r²SCAN+rVV10 predicts that AuCd₂GaSe₄ (space group Cm) has a magnetization M of 0.00 μB per atom.